Computed values

Y2Au4Ga5 (Fmmm) | r²SCAN | average Bader charge of Y 1.72 e | average Bader charge of Au -0.96 e | average Bader charge of Ga 0.08 e
Ba3Sn2O7 (Cmmm) | r2SCAN+rVV10 | average Bader charge of Ba 1.56 e | average Bader charge of Sn 2.55 e | average Bader charge of O -1.40 e
Y4C2P (Cmcm) | r²SCAN | average Bader charge of Y 1.68 e | average Bader charge of C -2.30 e | average Bader charge of P -2.01 e
V2RhPt3 (Pmm2) | r²SCAN | average Bader charge of V 1.27 e | average Bader charge of Rh -0.43 e | average Bader charge of Pt -0.70 e
SrCa8Pd6 (R-3) | r²SCAN | average Bader charge of Sr 1.23 e | average Bader charge of Ca 1.28 e | average Bader charge of Pd -1.91 e
Ca4InSi (C2/c) | r²SCAN | average Bader charge of Ca 1.26 e | average Bader charge of In -2.94 e | average Bader charge of Si -2.11 e
Y6Pt2Zn (Immm) | r²SCAN | average Bader charge of Y 1.18 e | average Bader charge of Pt -2.44 e | average Bader charge of Zn -2.20 e
C3H5N3S (P21/c) | r2SCAN+rVV10 | average Bader charge of C 0.53 e | average Bader charge of H 0.24 e | average Bader charge of N -0.99 e | average Bader charge of S 0.20 e
ordered PtIn0.5Ga0.5 (Pmmn) | r²SCAN | average Bader charge of Pt -0.85 e | average Bader charge of In 0.89 e | average Bader charge of Ga 0.81 e
BiTiSbO6 (P312) | r²SCAN | average Bader charge of Bi 2.12 e | average Bader charge of Ti 2.35 e | average Bader charge of Sb 3.07 e | average Bader charge of O -1.26 e
K8OI3Cl3 (R-3m) | r2SCAN+rVV10 | average Bader charge of K 0.82 e | average Bader charge of O -1.52 e | average Bader charge of I -0.82 e | average Bader charge of Cl -0.86 e
Y2Cu3Ga5 (P-4m2) | r²SCAN | average Bader charge of Y 1.69 e | average Bader charge of Cu -0.42 e | average Bader charge of Ga -0.43 e
K2CdPb (Cmcm) | r²SCAN | average Bader charge of K 0.72 e | average Bader charge of Cd -0.29 e | average Bader charge of Pb -1.16 e
Mg2Al2S5 (P-3m1) | r2SCAN+rVV10 | average Bader charge of Mg 1.71 e | average Bader charge of Al 2.33 e | average Bader charge of S -1.62 e
Ag2GaSe2S (Cc) | r²SCAN | average Bader charge of Ag 0.41 e | average Bader charge of Ga 1.13 e | average Bader charge of Se -0.61 e | average Bader charge of S -0.74 e
NaTlSr2Cl6 (R3) | r2SCAN+rVV10 | average Bader charge of Na 0.89 e | average Bader charge of Tl 0.74 e | average Bader charge of Sr 1.63 e | average Bader charge of Cl -0.82 e